{"formula": "ordered Ca₀.₅Ba₀.₅ZrO₃", "sg": "#99", "xc": "DFT-LDA", "remark": "doubtful", "electron effective mass [m_e]": 0.57}